DFT results

| crystal | space group | method | calculated band gap [eV] |
|---|---|---|---|
| Pb2Ge2PAs3 | C2 | PBEsol | 0.00 |